DFT results

Crystal  Space group  Functional  a-axis lattice constant [Å]  Unit-cell edge length c [Å]  Density ρ [g/cm^3]  Mean nearest-neighbour distance [Å]  Shortest Te nearest-neighbour distance [Å]  Longest center-to-vertex distance in the Te coordination polyhedron [Å]
CdMg4S4Te  R3m  GGA-PBE  4.157  51.04  3.036  2.515  2.760  2.817